CaNiH3 in Pm-3m (r2SCAN structure) was studied in HSE06 + Boltzmann transport with a constant relaxation time (remark: the same calculation in r2SCAN missed its lab check on Hall coefficients for a constant mean free path), where its ordinary low-field Hall coefficient RH at 295 K (negative for electrons) equals 1.76 ×10⁻¹⁰ m³/C.
Within r2SCAN + Boltzmann transport with a constant mean free path, Ti₂InC MAX phase (geometry optimized at the r²SCAN level) (remark: this method missed its lab check; the mean Hall coefficient's sign depends on the scattering that is assumed; the bands' parts of the mean Hall coefficient nearly cancel, so unequal scattering could change even its sign; so anisotropic that a polycrystal's value can lie far from the mean) is found to have an ordinary RH at 295 K (H ∥ a, low-field limit, negative if electron-like) of -1.42 ×10⁻¹⁰ m³/C, a low-field ordinary RH (295 K, H ∥ c) of 3.30 ×10⁻¹⁰ m³/C and a direction-averaged ordinary low-field Hall coefficient RH at 295 K (negative for electrons) of 0.156 ×10⁻¹⁰ m³/C.
Within r2SCAN + Boltzmann transport with a constant relaxation time, cubic copper cobalt sulfide CuCo₂S₄ in #227 (geometry optimized at the r²SCAN level) (remark: this method missed its lab check on Hall coefficients for a constant mean free path) is found to have an ordinary low-field Hall coefficient RH at 295 K (negative for electrons) of 4.91 ×10⁻¹⁰ m³/C.
Within r2SCAN with spin–orbit coupling + Boltzmann transport with a constant mean free path, tetragonal intermetallic ScAg₄ in #87 (geometry optimized at the r²SCAN level) (remark: the same calculation in r2SCAN missed its lab check; a component's sign depends on the scattering that is assumed) is found to have an ordinary RH at 295 K (H ∥ a, low-field limit, negative if electron-like) of 3.39 ×10⁻¹⁰ m³/C, a low-field ordinary RH (295 K, H ∥ c) of 1.27 ×10⁻¹⁰ m³/C and a direction-averaged ordinary low-field Hall coefficient RH at 295 K (negative for electrons) of 2.69 ×10⁻¹⁰ m³/C.
Within r2SCAN + Boltzmann transport with a constant relaxation time, LaPdIn2 in Cmcm (r2SCAN structure, axes a < c < b) (remark: this method missed its lab check on Hall coefficients for a constant mean free path; a component's sign depends on the scattering that is assumed) is found to have an ordinary RH at 295 K (H ∥ a, low-field limit, negative if electron-like) of 1.26 ×10⁻¹⁰ m³/C, an ordinary Hall coefficient R0 at 295 K in a weak field parallel to b (negative for electron-like carriers) of -2.20 ×10⁻¹⁰ m³/C, a low-field ordinary RH (295 K, H ∥ c) of 3.88 ×10⁻¹⁰ m³/C and a direction-averaged ordinary low-field Hall coefficient RH at 295 K (negative for electrons) of 0.978 ×10⁻¹⁰ m³/C.
Within r2SCAN + Boltzmann transport with a constant relaxation time, A15 Mo₃Ge (geometry optimized at the r²SCAN level) (remark: this method missed its lab check on Hall coefficients for a constant mean free path; the mean Hall coefficient's sign depends on the scattering that is assumed) is found to have an ordinary low-field Hall coefficient RH at 295 K (negative for electrons) of 0.241 ×10⁻¹⁰ m³/C.
Within r2SCAN with spin–orbit coupling + Boltzmann transport with a constant mean free path, hexagonal intermetallic Mg₂Tl in #189 (geometry optimized at the r²SCAN level) (remark: the same calculation in r2SCAN missed its lab check; a component's sign depends on the scattering that is assumed) is found to have an ordinary RH at 295 K (H ∥ a, low-field limit, negative if electron-like) of 1.26 ×10⁻¹⁰ m³/C, a low-field ordinary RH (295 K, H ∥ c) of -2.53 ×10⁻¹⁰ m³/C and a direction-averaged ordinary low-field Hall coefficient RH at 295 K (negative for electrons) of -0.004 ×10⁻¹⁰ m³/C.
LiIrB in Fddd (r2SCAN structure, axes a < b < c) was studied in r2SCAN + Boltzmann transport with a constant relaxation time (remark: this method missed its lab check on Hall coefficients for a constant mean free path), where its ordinary RH at 295 K (H ∥ a, low-field limit, negative if electron-like) equals 16.7 ×10⁻¹⁰ m³/C, its ordinary Hall coefficient R0 at 295 K in a weak field parallel to b (negative for electron-like carriers) equals 11.7 ×10⁻¹⁰ m³/C, its low-field ordinary RH (295 K, H ∥ c) equals -21.7 ×10⁻¹⁰ m³/C and its direction-averaged ordinary low-field Hall coefficient RH at 295 K (negative for electrons) equals 2.24 ×10⁻¹⁰ m³/C.
Within r2SCAN + Boltzmann transport with a constant mean free path, hexagonal yttrium nickel arsenide Y₂Ni₁₂As₇ in #174 (geometry optimized at the r²SCAN level) (remark: this method missed its lab check; so anisotropic that a polycrystal's value can lie far from the mean) is found to have an ordinary RH at 295 K (H ∥ a, low-field limit, negative if electron-like) of 5.76 ×10⁻¹⁰ m³/C, a low-field ordinary RH (295 K, H ∥ c) of 10.8 ×10⁻¹⁰ m³/C and a direction-averaged ordinary low-field Hall coefficient RH at 295 K (negative for electrons) of 7.43 ×10⁻¹⁰ m³/C.
Within r2SCAN + Boltzmann transport with a constant relaxation time, Sc3NiSi3 in C2/m (r2SCAN structure, axes b < a < c) (remark: this method missed its lab check on Hall coefficients for a constant mean free path) is found to have a direction-averaged ordinary low-field Hall coefficient RH at 295 K (negative for electrons) of 3.99 ×10⁻¹⁰ m³/C.
rhombohedral Br1 Mo3 S3 in #148 (geometry optimized at the r²SCAN level) was studied in LAK + Boltzmann transport with a constant relaxation time (remark: the same calculation in r2SCAN missed its lab check on Hall coefficients for a constant mean free path; a component's sign depends on the scattering that is assumed), where its ordinary RH at 295 K (H ∥ a, low-field limit, negative if electron-like) equals 5.04 ×10⁻¹⁰ m³/C, its low-field ordinary RH (295 K, H ∥ c) equals 2.87 ×10⁻¹⁰ m³/C and its direction-averaged ordinary low-field Hall coefficient RH at 295 K (negative for electrons) equals 4.31 ×10⁻¹⁰ m³/C.
tetragonal Pt5 Sb1 Si1 in #123 (geometry optimized at the r²SCAN level) was studied in HSE06 + Boltzmann transport with a constant mean free path (remark: the same calculation in r2SCAN missed its lab check), where its ordinary RH at 295 K (H ∥ a, low-field limit, negative if electron-like) equals -4.14 ×10⁻¹⁰ m³/C, its low-field ordinary RH (295 K, H ∥ c) equals -2.62 ×10⁻¹⁰ m³/C and its direction-averaged ordinary low-field Hall coefficient RH at 295 K (negative for electrons) equals -3.63 ×10⁻¹⁰ m³/C.
CsCl-type LiPd in #221 (geometry optimized at the r²SCAN level) was studied in LAK + Boltzmann transport with a constant mean free path (remark: the same calculation in r2SCAN missed its lab check), where its ordinary low-field Hall coefficient RH at 295 K (negative for electrons) equals -1.56 ×10⁻¹⁰ m³/C.
KRh2P2 in I4/mmm (r2SCAN structure) was studied in HSE06 + Boltzmann transport with a constant relaxation time (remark: the same calculation in r2SCAN missed its lab check on Hall coefficients for a constant mean free path; a component's sign depends on the scattering that is assumed; so anisotropic that a polycrystal's value can lie far from the mean), where its ordinary RH at 295 K (H ∥ a, low-field limit, negative if electron-like) equals 1.47 ×10⁻¹⁰ m³/C, its low-field ordinary RH (295 K, H ∥ c) equals -5.77 ×10⁻¹⁰ m³/C and its direction-averaged ordinary low-field Hall coefficient RH at 295 K (negative for electrons) equals -0.946 ×10⁻¹⁰ m³/C.
orthorhombic intermetallic Lu₃Os in #62 (crystal structure from r2SCAN, cell edges c, a, b in order of increasing length) was studied in PBEsol + Boltzmann transport with a constant relaxation time (remark: the same calculation in r2SCAN missed its lab check on Hall coefficients for a constant mean free path), where its ordinary RH at 295 K (H ∥ a, low-field limit, negative if electron-like) equals -4.02 ×10⁻¹⁰ m³/C, its ordinary Hall coefficient R0 at 295 K in a weak field parallel to b (negative for electron-like carriers) equals -9.33 ×10⁻¹⁰ m³/C, its low-field ordinary RH (295 K, H ∥ c) equals -6.13 ×10⁻¹⁰ m³/C and its direction-averaged ordinary low-field Hall coefficient RH at 295 K (negative for electrons) equals -6.49 ×10⁻¹⁰ m³/C.
Ca in Im-3m (r2SCAN structure) was studied in LAK + Boltzmann transport with a constant mean free path (remark: the same calculation in r2SCAN missed its lab check; the lattice has imaginary phonons at 295 K in one or more functionals), where its ordinary low-field Hall coefficient RH at 295 K (negative for electrons) equals -1.30 ×10⁻¹⁰ m³/C.